Calculated properties

## BeAu2Fe (P4mm)
GGA-PBE results
average volume per atom: 13.8 A^3/atom

## WHfSi (Pnma)
r2SCAN meta-GGA results
E_form: -0.65 eV atom⁻¹

## Rb2SF6 (R3m)
r2SCAN meta-GGA results
density ρ: 3.38 g/cm^3
E_compound − E_competing phases: 68 meV/atom
E_coh per atom: 3.31 eV atom⁻¹

## SnMgBa (P4/nmm)
r2SCANh results
E_form: -0.72 eV atom⁻¹

## (CNCl)3(CCl4) (Pm)
r2SCAN+D4 results
E_compound − E_competing phases: 305 meV/atom

## gadolinium hydroxide (Gd(OH)3) (Cmc2_1)
r2SCAN+rVV10 results
density ρ: 5.75 g/cm^3
E_compound − E_competing phases: 35 meV/atom
E_coh per atom: 4.91 eV atom⁻¹
experimental value: Gd(OH)3 (P63/m): density 5.56 g/cm³

## NaCaNi4As4 (P4/mmm)
r2SCAN+rVV10 results
E_form: -0.56 eV atom⁻¹

## Mn3BC (Cmcm)
r2SCAN meta-GGA results
largest atom-resolved magnetic moment: 2.56 Bohr magnetons
saturation magnetisation μ_0M_s: 1.79 T
absolute DOS spin polarization at EF: 28 %
energy change from FM to the most stable non-FM ordering: 38 meV per magnetic atom